Formula, System, Theory, Remark, E_seg relative to the most stable site in bulk Mo (negative if bound) [eV]
"interstitial carbon at an asymmetric grain boundary in bcc molybdenum (Σ23, 40.5°, (5 -14 3)∥(-5 -13 6))", "site 61 of 82, sorted from most to least stable with an ML potential, 0.66 solute atoms nm⁻²", r2SCAN meta-GGA, not checked against measurements, -0.61